First-principles data

Task: estimate the DFT-r2SCAN result for Fe substituting for W (next to 4 Mo and 4 W) in TaW3Mo2 [P4/mmm] (1 in 12).
Answer: unit-cell edge length a 3.171 Å, lattice parameter c 9.530 Å, average distance from the impurity site to the 8 nearest atoms 2.720 Å and volume change per atom -0.751 %